| Compound | Space group | Case | Theory | Remark | Top optical phonon [cm⁻¹] |
|---|---|---|---|---|---|
| Ba₂VO₄ | I4/mmm | +3% biaxial strain parallel to (100) | DFT-r2SCAN | without LO-TO splitting | 543 |